1. Li3NiMoO5 [P-1]: r2SCAN+U density 4.67 g/cm³, energy above competing phases 37 meV/atom
2. Pb4AsSe3 [R-3m]: PBEsol with the coupling to phonons Sommerfeld coefficient γ 16.68 mJ/(mol K²)
3. RbGeH3 [R3m]: G₀W₀@r2SCAN least direct gap by G0W0 from r2SCAN 5.15 eV, excess of the least direct gap over the band gap by G0W0 from r2SCAN 0.00 eV
4. KBiS2 [C2/c]: r2SCAN+rVV10 density 4.48 g/cm³, energy above competing phases 52 meV/atom, cohesive energy 3.31 eV/atom